La2ZrO5 in Cmcm, Y substituting for La, 1 in 8 / SCAN+rVV10 (remark: doubtful: it includes the strain energy of another functional's geometry) / substitution energy E_sub: -0.30 eV
Ba2Pd6BAs in R-3m, F substituting for B, 1 in 4 / DFT (PBEsol) / substitution energy E_sub: -1.55 eV
Cs3PtO4 in I4/mmm, #139, N_O, 1 in every 16 substituted / SevenNet-l3i5 (machine-learned potential) / substitution energy E_sub: 3.52 eV
PbCd3Se2Te2 in Cm, #8, Cl_Se (4-fold site), 1 in every 8 substituted / HSE06 hybrid DFT (remark: doubtful: it includes the strain energy of another functional's geometry) / substitution energy E_sub: 0.44 eV
indium(I) selenide in C2/m, #12, Pb_In (next to 4 In and 2 Se), 1 in every 16 substituted / HSE06 hybrid DFT / substitution energy E_sub: 0.50 eV
Zn2Mo3O8 in P63mc, #186, W_Zn (4-fold site), 1 in every 4 substituted / r2SCAN meta-GGA (remark: doubtful: a label or description may not fit the structure that was computed) / substitution energy E_sub: 2.44 eV
indium monotelluride-II, Bi_In, 1 in every 16 substituted / HSE06 hybrid DFT (remark: doubtful) / substitution energy E_sub: 0.57 eV
wurtzite magnesium selenide, Na_Mg, 1 in every 18 substituted / GAM / substitution energy E_sub: 1.46 eV
ordered Si0.5Ge0.5O2 in Cmmm, #65, Al_Si, 1 in every 4 substituted / DFT (PBEsol) / substitution energy E_sub: 0.98 eV
CuSn2GaO4 in C2/m, #12, N_O (next to 1 Ga and 3 Sn), 1 in every 16 substituted / r2SCAN+rVV10 / substitution energy E_sub: 3.41 eV
In7AlP2Sb6 in Pm, #6, Mg_In (site 3 of 7), 1 in every 14 substituted / r2SCAN+D3(BJ) / substitution energy E_sub: -0.11 eV
Sc4ZnS2 in P21/m, #11, P_S, 1 in every 8 substituted / r2SCAN meta-GGA / substitution energy E_sub: 0.98 eV
wurtzite-stannite Cu2CdGeS4 in Pmn21, Ga substituting for Ge, 1 in 4 / r2SCAN meta-GGA / substitution energy E_sub: -0.79 eV
ordered GaP0.75As0.25 in Pm, #6, Si_Ga (site 1 of 4), 1 in every 16 substituted / HSE06 hybrid DFT (remark: doubtful: it includes the strain energy of another functional's geometry) / substitution energy E_sub: 1.37 eV
cubic magnesium germanide, P_Mg, 1 in every 16 substituted / r2SCAN+rVV10 (remark: doubtful) / substitution energy E_sub: 2.36 eV
CdHg3Zn4Te8 in Pmm2, #25, In_Hg (site 2 of 2), 1 in every 6 substituted / r2SCAN+SOC (remark: doubtful: it includes the strain energy of another functional's geometry) / substitution energy E_sub: 0.31 eV